DFT results

[r2SCAN+rVV10] SrCuMnSe₃ (#11), neutral selenium vacancy (next to 3 Mn), supercell of 24 atoms: density of states N(E) averaged over approximately E_F ± 0.4 eV = 0.359 states/eV per atom, spin polarization near the Fermi level = 75.91 %, net spin magnetic moment per cell = 18.11 Bohr magnetons, largest single-site spin moment (m_max) = 4.329 Bohr magnetons
[DFT (LDA)] (100) Rb₂MnHgCl₆ surface (#225), 14.4 Å thick film (remark: not the ground state): calculated VBM–CBM gap = 0.36 eV
[DFT (LDA)] Rb2SrZn2Se3S (Cm): harmonic average of the effective mass of holes over crystal directions = 0.758 m_0
[MGGAC] Cd₂Hg₂SiGeSe₈ (#5): harmonic average of the effective mass of holes over crystal directions = 0.894 m_0
[DFT-r2SCAN] MgRuAs (P-62m): density of states N(E) averaged over approximately E_F ± 0.4 eV = 0.439 states/eV per atom
[DFT-PBEsol] Ag2AlTeSe4 (P1), Si substituting for Al, 1 in 4: energy of substitution = 0.54 eV
[DFT-r2SCAN] Y₂ScNiCu₂Al₃ (#38), palladium substitutional on copper, 1 of 8 replaced: a-axis lattice constant = 3.973 angstrom, lattice parameter b = 11.93 angstrom, c = 6.851 angstrom, average of the 9 shortest interatomic distances from the doping site = 2.833 angstrom, lattice volume change on a per-atom basis = 0.352 %
[DFT-r2SCAN] Tl₅Te₃ (#140), phosphorus substitutional on tellurium (10-fold site), 1 of 12 replaced: a-axis lattice constant = 9.092 angstrom, c = 12.74 angstrom, average of the 10 shortest interatomic distances from the doping site = 3.439 angstrom, lattice volume change on a per-atom basis = -0.148 %
[BEEF-vdW] Ti₃Ni₄ (#148), lead substitutional on titanium, 1 of 12 replaced (remark: doubtful: the cells may differ in a second way, such as a distortion that only some of them made, so their differences needn't come from the stated change): density of states N(E) averaged over approximately E_F ± 0.4 eV = 0.798 states/eV per atom
[DFT-PBEsol] Au₃In₂Bi₂ (#12): mean atomic volume = 24.3 Å3/atom
[DFT-HSE06] Cd₄Zn₃SeTe₆ (#160), neutral tellurium vacancy (site 4 of 6), 42-atom simulation cell, with respect to the elemental phases (remark: doubtful: it includes the strain energy of another functional's geometry): E_form = 2.65 eV
[HSEsol] (010) Sc₂InN₃ surface (#59), 4.5 Å thick film: calculated VBM–CBM gap = 2.34 eV
[DFT-PBEsol] (100) CaAg₂Sn surface (#59), 12.2 Å thick film: average nearest-neighbor distance = 2.929 angstrom, height difference between the highest and lowest nuclei in the film = 9.996 angstrom, separation of the closest pair of atoms = 2.825 angstrom
[GFN1-xTB (tight binding)] GeSi₁₂C (#160), indium substitutional on germanium, 1 of 4 replaced: density of states N(E) averaged over approximately E_F ± 0.4 eV = 0.118 states/eV per atom
[DFT-PBEsol] black zinc diphosphide, mercury substitutional on zinc (site 2 of 2), 1 of 16 replaced (remark: doubtful: the cell isn't fully relaxed): energy of substitution = 0.76 eV
[MS-PBEl] ytterbium trialuminide (YbAl₃), (311)-cut slab, thickness ≈ 8 Å, Pb substituted for the outermost Al: density of states N(E) averaged over approximately E_F ± 0.2 eV = 0.528 states/eV per atom
[BLYP] Mn₂Al₅Ga (#65) (remark: doubtful: it includes the strain energy of another functional's geometry): enthalpy of mixing ΔH_mix from the I4/mmm end members MnAl₃ and MnGa₃ = 1.904 meV atom⁻¹
[DFT-r2SCAN] thortveitite-type scandium pyrogermanate (#12), lithium substitutional on germanium, dopant: Li, 12.5%: net spin magnetic moment per cell = 3 Bohr magnetons, largest single-site spin moment (m_max) = 0.694 Bohr magnetons
[DFT-HSE06] Cd₅ZnS₃Se₃ (#6), neutral cadmium vacancy (site 4 of 5), supercell of 24 atoms (remark: doubtful: the run may have ended in a false, metastable or unconverged electronic or spin state): calculated largest gap near E_F = 1.838 eV, calculated HOMO-LUMO gap = 0.000 eV
[PET-OMAD-S (machine-learned potential)] In₄GaAs₂Sb₃ (#44): mean atomic volume = 30.8 Å3/atom
[DFT-r2SCAN] YFe₄Ge₂, (100)-cut slab, thickness ≈ 7 Å, Pb substituted for the outermost Ge: density of states N(E) averaged over approximately E_F ± 0.2 eV = 0.817 states/eV per atom, spin polarization near the Fermi level = -23.82 %, largest single-site spin moment (m_max) = 2.685 Bohr magnetons
[DFT-r2SCAN] Ti3Ru2Sn3 (P-62m), neutral Ru-on-Ti antisite, 24-atom cell, from the pure elements: E_form = 1.80 eV
[HISS] magnesium pyrovanadate (Mg₂V₂O₇) (#12), (110) slab, 10.1 Å thick film: calculated VBM–CBM gap = 5.37 eV
[DD-r2SCANH] KAu₂PSe₄ (#23), neutral selenium vacancy, supercell of 32 atoms: calculated largest gap near E_F = 2.207 eV, calculated HOMO-LUMO gap = 2.207 eV